Simulation summary

ordered Ga$_{0.5}$Al$_{0.5}$BN$_{2}$ (P1), P1 ordering, 54% unlike pairs by GGA-PBE (remark: doubtful: it includes the strain energy of another functional's geometry) => relative energy vs. the Cm ordering with 54% heteroatomic pairs -66.89 meV per atom